crystal; space group; functional; remark; highest zone-center phonon frequency [cm-1]
HfTiMo2O10; P-1; MACE-MPA-0 (machine-learned potential); without LO-TO splitting; 915